Task: estimate the DFT-LDA result for cubic AlAuCuHf (F-43m, #216) (lattice fixed to that of HfIrCuAl).
Answer: density of states within about 0.2 eV of the Fermi level 0.305 states/eV per atom and mean Fermi velocity 7.234 10⁵ m/s

Task: estimate the OFR2 result for ScZrV2P2 (I4mm).
Answer: formation energy -1.2 eV/atom

Q: What does HSE give for Ti3Co2In3 (P-62m)?
A: The volume is 16 Å³/atom.

Task: estimate the GGA-PBEsol result for tetragonal BIn2Sb3 (I-4m2, #119).
Answer: elastic constant C33 86.58 GPa, elastic constant C44 29.39 GPa, Poisson's ratio (Hill average) 0.322, Vickers hardness (empirical estimate) 3.326 GPa, longitudinal speed of sound in a polycrystal 3.765 km/s and transverse speed of sound in a polycrystal 1.931 km/s

Q: What does DFT-LDA give for Cu2Bi2O2SSe (P4mm)?
A: The hole mass (harmonic mean over directions) is 0.556 m_e.

Task: estimate the LAK result for cubic Mn (manganese) (Fm-3m, #225).
Answer: density of states within about 0.4 eV of the Fermi level 1.268 states/eV per atom

Task: estimate the GGA-PBEsol result for orthorhombic LaMoN3 (Pmc21, #26) (remark: doubtful: it relaxed to a cell whose proportions differ from the given one's by over 8%; without LO-TO splitting).
Answer: highest zone-center phonon 913 cm-1

Task: estimate the GGA-PBEsol result for rhombohedral FSiSr (R-3m, #166).
Answer: lowest optical phonon at the zone centre (negative if imaginary) 91.57 cm⁻¹

Task: estimate the HISS result for triclinic CuMo4 (P-1, #2).
Answer: calculated band gap 0.0 eV

Task: estimate the PET-MAD-S 1.6+D3(BJ) (machine-learned potential) result for cubic BaCsHgSb (F-43m, #216) (remark: without LO-TO splitting).
Answer: highest zone-center phonon 92 cm-1

Task: estimate the WC result for tetragonal AgPt2Ru (P4/mmm, #123).
Answer: density of states within about 0.2 eV of the Fermi level 1.042 states/eV per atom and mean Fermi velocity 3.545 10⁵ m/s

Task: estimate the MACE-MPA-0 (machine-learned potential) result for Sc2NbAlC (P4/mmm).
Answer: lowest optical phonon at the zone centre (negative if imaginary) 86.21 cm⁻¹